HSE06 gives cubic CoO [Fm-3m, no. 225] a frequency of the highest optical mode at Γ with LO–TO splitting of 574 1/cm and a wavenumber of the LO mode at the zone centre of 574 1/cm. When it is measured, the zone-centre LO phonon is 542 cm⁻¹ (NaCl structure).
PBE0 gives Ca12Al14O33 [I-4] a frequency of the highest optical mode at Γ with LO–TO splitting of 935 1/cm.
r2SCAN+D4 gives Mg3Al2Si3O12 [Ia-3d] a frequency of the highest optical mode at Γ with LO–TO splitting of 1075 1/cm.
r2SCAN-L gives Nb2CAs MAX phase (remark: the same as without the splitting, since it is a metal in r²SCAN-L) a frequency of the highest optical mode at Γ with LO–TO splitting of 588 1/cm.
RPBE gives LiV3O8 [P2_1/m, no. 11] a frequency of the highest optical mode at Γ with LO–TO splitting of 1021 1/cm.
r2SCAN gives scheelite-type CaMoO4 [I4_1/a, no. 88] a frequency of the highest optical mode at Γ with LO–TO splitting of 917 1/cm.
PBE+D3 predicts that geikielite (MgTiO3) has a frequency of the highest optical mode at Γ with LO–TO splitting of 794 1/cm.
PBE+U predicts that RbFeMo2O8 [P-3m1, no. 164] has a frequency of the highest optical mode at Γ with LO–TO splitting of 943 1/cm.